compound	symmetry	theory	remark	net spin moment [μB per atom]
Cr2Nb3O10	P42/mnm, no. 136	r²SCAN+U	the magnetic order is undecided	0.47
Au2O4Sn	Pc, no. 7	r²SCAN+rVV10	-	0.00